Simulation summary

crystal & symmetry & system & method & formation enthalpy [eV/atom] \\
\hline
OsCrLaO$_6$ & P$\bar{3}$1c, trigonal & - & r2SCAN+rVV10 & -2.28 \\
AgMg$_2$La & F$\bar{4}$3m, cubic & - & DFT-r2SCAN & -0.19 \\
CuSe2S7 & C2 & no spin & DFT-PBE & 0.03 \\
trilithium vanadate & Cmcm, orthorhombic & - & DFT-r2SCAN & -2.54 \\